HSE06 predicts that AgAu6CuSn6 in R3 has a calculated electronic band gap of 0.00 eV.

r²SCAN gives Au4InSn2Sb in Pmm2 a D(E) averaged from about 0.4 eV below to about 0.4 eV above EF of 0.405 states/eV per atom.

HSEsol gives the (100) surface of GaAl4AsSb4 in Imm2 (4.3 Å film) an ionization potential (IP) of 5.66 eV.

LDA predicts that the (11-20) surface of IORb3 in P63/mmc (11.6 Å thick) has an ionization potential (IP) of 2.23 eV.